## NH2/H-terminated Si(100)-(2×1) (one of each per dimer, all NH2 on the same side of the dimer row), reaction Mo(CO)6 → MoC6O6(NH2)* (in which the surface's Si-N bond parts, with what it took from the surface in brackets), 1.18 nm² supercell, gas pressure 10 Pa
transition-state theory on rev-vdW-DF2//r2SCAN+rVV10 results
remark: this method missed its lab check on sticking probabilities; the product can fall back, so it assumes a further step that takes 1 s; with estimated vibrations
log10 of the net rate per site in s⁻¹, ignoring competing reactions (150 °C): -14.0
log10 of the net rate per site in s⁻¹, ignoring competing reactions (250 °C): -14.3
log10 of the net rate per site in s⁻¹, ignoring competing reactions (350 °C): -14.5
log10 of the net rate per site in s⁻¹, ignoring competing reactions (450 °C): -14.7

## clean (111) facet of Cu, reaction Ru(tmm)(CO)3 → Ru(tmm)(CO)2* + CO* (Ru(tmm)(CO)3 = tricarbonyl(trimethylenemethane)ruthenium) at a full inhibitor layer of benzenethiol (bound by PhSH → C6H5S* + ½ H2; 5.4 per nm²), 1.48 nm² supercell, gas pressure 10 Pa
transition-state theory on optB88-vdW//r2SCAN+rVV10 results
remark: not checked against measurements; a surface atom is drawn up, over an unknown barrier; from a constrained structure, not a true saddle; the final products' energy is unknown; with estimated vibrations
log10 of the net rate per site in s⁻¹, ignoring competing reactions (150 °C): -27.5
log10 of the net rate per site in s⁻¹, ignoring competing reactions (250 °C): -22.5
log10 of the net rate per site in s⁻¹, ignoring competing reactions (350 °C): -19.0

## disordered RuO2 layer on Ru(0001), with 3.8 OH per nm² (a model of ruthenium's native oxide), reaction Ru(EtCp)2 → C14H17Ru* + H* (by C-H scission; Ru(EtCp)2 = bis(ethylcyclopentadienyl)ruthenium) at a full inhibitor layer of bis(dimethylamino)dimethylsilane (bound by SiMe2(NMe2)2 + H* → SiC4H12N* + C2H7N; 1.9 per nm²), less one molecule per cell,, 1.57 nm² cell, gas at 10 Pa
transition-state theory on optB88-vdW//r2SCAN+rVV10 results
remark: not checked against measurements; an unconfirmed saddle; its electronic state is in doubt; one patch of a glass that a learned potential made; the product can fall back, so it assumes a further step that takes 1 s; with estimated vibrations
log10 of the net rate per site in s⁻¹, ignoring competing reactions (150 °C): -15.8
log10 of the net rate per site in s⁻¹, ignoring competing reactions (250 °C): -15.5
log10 of the net rate per site in s⁻¹, ignoring competing reactions (350 °C): -15.3

## amorphous SiO2 with 4.1 OH per nm², reaction O-H* + Ta(NtBu)(NMe2)3 → O-Ta(NtBu)(NMe2)2* + HNMe2 (Ta(NtBu)(NMe2)3 = (tert-butylimido)tris(dimethylamido)tantalum) at a full inhibitor layer of (dimethylamino)trimethylsilane (bound by SiMe3(NMe2) + H* → SiC3H9* + C2H7N; 2.8 per nm²), 1.45 nm² cell, gas at 10 Pa
transition-state theory on r2SCAN+rVV10 results
remark: not checked against measurements; from a constrained structure, not a true saddle; one patch of a glass that a learned potential made; the slab has a lower form; with estimated vibrations
log10 of the net rate per site in s⁻¹, ignoring competing reactions (150 °C): -20.6
log10 of the net rate per site in s⁻¹, ignoring competing reactions (250 °C): -17.5
log10 of the net rate per site in s⁻¹, ignoring competing reactions (350 °C): -15.3